rev-vdW-DF2 run on Hf(N(CH3)2)(NH) adsorbed on Hf/N-terminated HfN(100) (remark: the program warned about an electronic state) finished: minimum adsorbate–surface Hf–N distance = 2.06 Å, shortest hafnium-hafnium bond from adsorbate to surface = 3.06 Å, minimum adsorbate–surface N–Hf distance = 2.15 Å, longest Hf-N bond length in the adsorbate = 2.27 Å, C–N bond length in the adsorbate = 1.47 Å